Calculated properties

r²SCAN+rVV10 predicts that Rb2CuVTe4 (Fddd, no. 70) has a magnetization M of 0.00 Bohr magnetons per atom.
DFT-r2SCAN gives In3Ti8O4Te8 (P4/mmm, no. 123) a maximum local magnetic moment of 0.63 μ_B, a magnetic polarization J of 0.00 T, an absolute spin polarisation at the Fermi level of 0.00 % and an energetic preference for ferromagnetism over the lowest-lying alternative ordering of -42 meV per magnetic atom.